DFT results

formula, symmetry, theory, C11 [GPa], C12 [GPa], C13 [GPa], C33 [GPa], C44 [GPa]
Zn₂InAs₂, I4/mmm, PET-OMAD-S (machine-learned potential), 78.30, 42.58, 40.17, 64.93, -1.65
BaWO4, I41/amd, SevenNet-0 (machine-learned potential), 92.90, 14.57, 34.60, 113.3, 14.34